Simulation summary

At the r2SCAN+rVV10 level, the reaction Hf-O + HF → Hf-F + H-O of one molecule with one Hf-O bond in amorphous Hf2Si2O5N2 (at one 1.89 Å bond picked as typical, with the attacked Hf bonded to 3 O and 2 N, and the leaving O to 1 Si and 1 Hf at an angle of 157° to the bond, in the product) (remark: a learned potential made the glass; the attacked bond doesn't fully break) shows a QTAIM charge of the attacked Hf center of 2.57 e, an atoms-in-molecules (AIM) net charge of the leaving oxygen of -1.44 e, an atoms-in-molecules (AIM) net charge of the molecule's fluorine of -0.75 e and a Bader charge on the transferred H atom of 0.68 e.